CuAl₂ in I4/mcm, tetragonal, C16 phase, under uniaxial tensile stress along [110] / r²SCAN (remark: past the first instability in r2SCAN) / d(Al–Al) (most elongated Al–Al bond, tensile strain ε = 5%) 2.914 Å / d(Al–Al) (most elongated Al–Al bond, tensile strain ε = 7.5%) 2.956 Å / d(Al–Al) (most elongated Al–Al bond, tensile strain ε = 10%) 3.005 Å / d(Al–Al) (most elongated Al–Al bond, tensile strain ε = 12.5%) 3.064 Å
PtAl₂ in Fm3̄m, cubic, fluorite structure, equibiaxial tensile strain in the (100) plane, relaxed along the plane normal / r²SCAN / length of the most stretched Al–Al bond at 10% biaxial strain 3.244 Å